Computed values

At the DFT (r2SCAN) level, Hf₂SnC MAX phase shows a plasma energy in r2SCAN of 5.29 eV, a resistivity at 300 K of a square wire 8 nm wide in r2SCAN of 24.3 μΩ cm, a phonon-limited resistivity at 77 K by Ziman's formula in r2SCAN of 2.51 μΩ cm, a Drude lifetime of the electrons at 300 K in r2SCAN of 11.3 fs, a rise of the phonon-limited resistivity with temperature at 300 K in r2SCAN of 0.380 % per K and a ratio of the highest to the lowest resistivity by direction in r2SCAN of 2.09.
At the DFT (r2SCAN) level, C1 Er2 Mo2 Si2 (C2/m) shows a plasma energy in r2SCAN of 2.43 eV, a resistivity at 300 K of a square wire 8 nm wide in r2SCAN of 66.7 μΩ cm, a phonon-limited resistivity at 77 K by Ziman's formula in r2SCAN of 4.91 μΩ cm, a Drude lifetime of the electrons at 300 K in r2SCAN of 20.2 fs, a rise of the phonon-limited resistivity with temperature at 300 K in r2SCAN of 0.395 % per K and a ratio of the highest to the lowest resistivity by direction of 1.58.
According to DFT (r2SCAN), As2 Ir2 La1 (P4/nmm) has a plasma energy in r2SCAN of 3.37 eV, a resistivity at 300 K of a square wire 8 nm wide in r2SCAN of 71.2 μΩ cm, a phonon-limited resistivity at 77 K by Ziman's formula in r2SCAN of 9.49 μΩ cm, a Drude lifetime of the electrons at 300 K in r2SCAN of 8.1 fs, a rise of the phonon-limited resistivity with temperature at 300 K in r2SCAN of 0.355 % per K and a ratio of the highest to the lowest resistivity by direction in r2SCAN of 1.31.
At the DFT (r2SCAN) level, Ge2 Mg1 Nd2 (P4/mbm) shows a plasma energy in r2SCAN of 2.49 eV, a resistivity at 300 K of a square wire 8 nm wide in r2SCAN of 62.0 μΩ cm, a phonon-limited resistivity at 77 K by Ziman's formula in r2SCAN of 9.19 μΩ cm, a Drude lifetime of the electrons at 300 K in r2SCAN of 14.2 fs, a rise of the phonon-limited resistivity with temperature at 300 K in r2SCAN of 0.357 % per K and a ratio of the highest to the lowest resistivity by direction of 1.47.